Calculated properties

Formula & Case & Functional & Remark & Result \\
\hline
the reaction CCN* → CN* + C* on Ir(211) & - & RPBE//rev-vdW-DF2 & not checked against measurements & ΔE$_{r}$ (each adsorbed species calculated separately) -0.49 eV \\
free pair of neutral carbon and chromium atoms & for the lowest-energy unrestricted determinant found & scalar-relativistic r2SCAN & - & difference between the numbers of majority- and minority-spin electrons at 0.8 Å 4; difference between the numbers of majority- and minority-spin electrons at 1 Å 2; difference between the numbers of majority- and minority-spin electrons at 1.1 Å 2; difference between the numbers of majority- and minority-spin electrons at 1.2 Å 2; difference between the numbers of majority- and minority-spin electrons at 1.3 Å 2 \\